DFT results

According to DFT (r2SCAN), tetragonal ordered ZrGe0.5Si0.5O4 in I-4 has a hole mass (harmonic mean over directions) of 1.558 m_e.
According to DFT (PBEsol), trigonal ordered Hg0.5Zn0.5Se0.25S0.25Te0.5 in P3m1 ((1+1) SL) has a density of 6.779 g/cm³, a mean distance to the nearest neighbour of 2.501 Å, a lattice constant a of 4.268 Å, a lattice constant c of 13.95 Å, a mean distance from Se to its 4 nearest neighbours of 2.603 Å and a mean distance from S to its 4 nearest neighbours of 2.528 Å.
At the r²SCAN+SOC level, hexagonal LaZn2 intermetallic in P6/mmm shows a density of states within about 0.4 eV of the Fermi level of 0.913 states/eV per atom.
According to SevenNet-l3i5 (machine-learned potential), tetragonal sodium silver selenide NaAgSe in P4/mmm ((2+2) SL) has a bulk modulus of 37 GPa.
According to DFT (PBEsol), Ta2TiCN2 in Pm has a density of states within about 0.4 eV of the Fermi level of 0.394 states/eV per atom.
According to MACE-MPA-0 (machine-learned potential), orthorhombic Hf3Ta3Ti2 intermetallic in Pmmm ((1+1) SL) (remark: doubtful: it relaxed to a cell whose proportions differ from the given one's by over 8%) has a formation energy of 0.13 eV/atom.
According to r²SCAN+rVV10, a sheet of SnS2 (two layers, parallel, S over S) has an electron affinity of 5.30 eV.
According to DFT (r2SCAN), monoclinic ordered Ga0.75Al0.25P0.5Sb0.25As0.25 in Cm ((1+1) SL) has a formation energy of -0.42 eV/atom.
At the DFT (r2SCAN) level, an atomically thin sheet of tantalum sulfide TaS2 (two stacked monolayers, same orientation, sulfur above deeper-lying sulfur) shows a density of states within about 0.2 eV of the Fermi level of 0.518 states/eV per atom.
At the rev-vdW-DF2 level, a sheet of SnSb2Te4 (two layers, turned 180°, Te over Sb) (remark: doubtful) shows an ionization potential of 4.90 eV.
At the WC level, orthorhombic cobalt nickel silicide CoNiSi2 in Pmm2 shows a magnetic moment of 0.07 μB/atom.
At the PW91 level, YPtZn in I4mm shows a density of states within about 0.4 eV of the Fermi level of 0.404 states/eV per atom.